Ag$_2$PdSnF$_8$ (space group P-1, no. 2), (110) facet, film thickness 3.7 Å by r2SCAN meta-GGA → electron affinity 5.27 eV
CuGeP$_2$, (110) film, ≈8-Å-thick layer with the outermost P substituted by As, indices in the ordered crystal's lattice basis by HISS (remark: doubtful) → electron affinity 5.06 eV
Na2TlAs (space group P21/m), (010) surface, 4.5 Å film by r2SCAN meta-GGA → electron affinity 2.08 eV
WSSe (space group Pm), sheet, 4 layers by DFT-LDA (remark: doubtful) → electron affinity 4.38 eV
CdZn2S3 (space group P31m), (10-10) surface, 5.8 Å film by HSE06 hybrid DFT → electron affinity 3.29 eV
B2PSb (space group R3m), (11-20) surface, 6.9 Å film by DFT (PBEsol) → electron affinity 4.79 eV
PbZnTe$_2$ (space group R3m, no. 160), sheet, 1-layer-thick film by N12 (remark: doubtful) → electron affinity 3.98 eV
LaCoC2 (space group Cc), (010) surface, 5.4 Å film by r²SCAN+rVV10 → electron affinity 2.71 eV
Ba$_2$CaRuO$_6$ (space group Fm-3m, no. 225), (110) facet, film thickness 5.9 Å by DFT (PBEsol) (remark: not the ground state) → electron affinity 3.53 eV
Sc$_2$Sb$_2$Se$_3$Te$_3$ (space group Cm, no. 8), sheet, 1-layer-thick film by HSE06+D3(BJ) (remark: doubtful) → electron affinity 4.02 eV
InGa2As2Sb (space group Cm), (010) surface, 4.2 Å film by r²SCAN+D4 → electron affinity 3.61 eV
AlP$_3$ (space group R-3m, no. 166), (10-11) facet, film thickness 10.2 Å by HSE06 hybrid DFT → electron affinity 3.88 eV
CsLiSeO$_4$ (space group F-43m, no. 216), (110) facet, film thickness 5.8 Å by HSE06 hybrid DFT → electron affinity 0.81 eV
Ba2SnTe3 (space group P-3m1), (11-20) surface, 9.5 Å film by r2SCAN meta-GGA → electron affinity 2.37 eV
WTe$_2$ (tungsten telluride), sheet by HISS+SOC → electron affinity 3.54 eV
MgI$_2$ (magnesium iodide) (space group P3m1, no. 156), sheet, 2L by rVV10 → electron affinity 3.10 eV
BaAgBiTe$_3$ (space group P2$_1$/m, no. 11), (010) facet, film thickness 9.0 Å by HLE16 → electron affinity 4.21 eV
NaICl$_2$ (space group P6$_3$/mmc, no. 194), (10-10) facet, film thickness 7.6 Å by r2SCAN meta-GGA → electron affinity 4.62 eV
CdVO$_3$ (space group Pnma, no. 62), (100) facet, film thickness 14.3 Å by BEEF-vdW → electron affinity 3.76 eV
SrMg$_2$F$_6$ (space group P-31m, no. 162), (11-20) facet, film thickness 10.5 Å by BLYP → electron affinity 2.10 eV
K2OsBr6 (space group C2/m), (001) surface, 5.9 Å film by HSE06 hybrid DFT → electron affinity 4.67 eV
LaCoC (space group P2$_1$/c, no. 14), (010) facet, film thickness 6.2 Å by DFT-LDA → electron affinity 2.59 eV
Ba$_3$SnCl$_2$ (space group Immm, no. 71), (001) facet, film thickness 13.7 Å by r2SCAN meta-GGA → electron affinity 1.25 eV
BeZnSn$_2$As$_4$ (space group I-4, no. 82), (100) facet, film thickness 8.6 Å by r2SCAN meta-GGA → electron affinity 4.14 eV
Cd$_4$HgSeTe$_4$ (space group Cm, no. 8), (010) facet, film thickness 6.8 Å by r2SCAN meta-GGA → electron affinity 3.78 eV
Ga$_3$NP$_2$ (space group Imm2, no. 44), (010) facet, film thickness 16.4 Å by PBEsol+D3(BJ) → electron affinity 4.92 eV
CrSeBr (chromium selenide bromide), sulfur atom occupying a selenium lattice site in a sheet, on 1 of 12 sublattice sites by HISS → electron affinity 5.19 eV
HfSeTe (space group P-3m1, no. 164), sheet, 5L by r²SCAN+rVV10 → electron affinity 4.84 eV
RbLiZnO$_2$ (space group C2/m, no. 12), (100) facet, film thickness 14.3 Å by r²SCAN+D3(BJ) → electron affinity 0.77 eV
CsGeBiBr6 (space group P312), (11-20) surface, 3.6 Å film by HSE06 hybrid DFT → electron affinity 3.34 eV
Pb$_3$S$_2$Se (space group Immm, no. 71), (100) facet, film thickness 8.4 Å by DFT-LDA → electron affinity 3.69 eV
BaZnGe (space group P6$_3$/mmc, no. 194), (11-20) facet, film thickness 8.8 Å by DFT (PBEsol) → electron affinity 2.93 eV